DFT results

IrW3 (Pm-3n) by MACE-MPA-0 (machine-learned potential) → shear modulus (Hill average) 115.8 GPa, Young's modulus (Hill average) 316.9 GPa, elastic constant C11 610.0 GPa, elastic constant C12 297.4 GPa, elastic constant C44 94.56 GPa, Poisson's ratio (Hill average) 0.368
Cl4MnRb2 (I4/mmm) by GGA-PBEsol → formation energy -1.63 eV per atom
Co2PtSc (P4/mmm) by r2SCAN-L → formation energy -0.46 eV per atom
Co3Cu2Ni (P4mm), under biaxial strain of +0.5% in the (001) plane by GGA-PBEsol → volume 10.7 Å³ per atom
CaAgTeF (P4/nmm), -0.5% uniaxial strain along [001] by HSE06 → lattice constant a 4.181 Å, lattice constant c 9.607 Å, density 5.826 g/cm³, mean distance to the nearest neighbour 2.654 Å, shortest distance from Ca to its first shell of neighbours 2.416 Å, longest distance from Ca to its first shell of neighbours 2.416 Å
IIn2LiSe3 (Cm) by HSE06 → lattice constant a 14.02 Å, lattice constant b 4.146 Å, lattice constant c 7.506 Å, density 4.626 g/cm³, mean distance to the nearest neighbour 2.601 Å, β of the conventional cell 98.94 °
CuInOTe (P4/nmm) by LDA → density of states within about 0.2 eV of the Fermi level 0.357 states/eV per atom
Cl6InTl (C2), under biaxial strain of -3.6% in the (001) plane by rev-vdW-DF2 (remark: doubtful) → hole mass (harmonic mean over directions) 2.216 m_e